UFeSe3 (Cmcm)
functional: r²SCAN shifted to the HSE06 gap
refractive index at 589 nm (along a): 3.87
refractive index at 589 nm (along b): 3.89
refractive index at 589 nm (along c): 4.52